DFT results

Calculations on the (100) surface of Ba3Zr2S7 (space group I4/mmm) (ending in Ba3Zr2S7 over Ba3Zr2S7, from the bulk band edges) with HSE06 hybrid DFT yield an electron affinity of 4.02 eV.

With HSE06 hybrid DFT, we obtain for LiHF2(01-12) (space group No. 166) (terminated by F over LiH, from the bulk band edges) an electron affinity of -0.17 eV.

With r2SCAN meta-GGA, we obtain for Sr6Sc2Al4O15(001) (space group No. 5) (terminated by half a plane of Sr over O, from the bulk band edges) an electron affinity of -0.27 eV.

With r2SCAN meta-GGA, we obtain for SrBi2Ta2O9(100) (space group No. 41) (terminated by half a plane of O over SrBi2Ta2O3, from the bulk band edges) an electron affinity of 4.33 eV. In the lab, SrBi2Ta2O9 (Cmc21) shows an electron affinity of 3.4 eV (film, XPS).

Calculations on NiSn(SO4)2(100) (space group No. 12) (terminated by half a plane of O over O, from the bulk band edges) with HSE06 hybrid DFT yield an electron affinity of 3.58 eV.

With HSE06 hybrid DFT, we obtain for Mg14CdZnO16(100) (space group No. 47) (terminated by Mg8O8 over Mg6CdZnO8, from the bulk band edges) an electron affinity of 0.66 eV.

With r2SCAN meta-GGA, we obtain for the (111) surface of PtAs2 (space group Pa-3) (ending in 3 As over As, from the bulk band edges) an electron affinity of 4.84 eV.

With r2SCAN meta-GGA, we obtain for the (001) surface of Na2LiAlF6 (space group P21/c) (ending in 2 F over LiAl, from the bulk band edges) an electron affinity of 0.53 eV.

With r²SCAN+rVV10, we obtain for Tl6SCl4(100) (space group No. 128) (terminated by half a plane of Tl2S over Tl, from the bulk band edges) an electron affinity of 3.03 eV.

Calculations on the (010) surface of GaAl3N4 (space group Pm) (ending in GaAlN2 over Al2N2, from the bulk band edges) with HSE06 hybrid DFT yield an electron affinity of 1.78 eV.

With HSE06 hybrid DFT, we obtain for AgCuAl2Te4(101) (space group No. 82) (terminated by Ag over Te, from the bulk band edges) an electron affinity of 3.29 eV.

Calculations on Sr2ZrTiO6(110) (space group No. 87) (terminated by O over ZrTiO2, from the bulk band edges) with r2SCAN meta-GGA yield an electron affinity of 3.10 eV.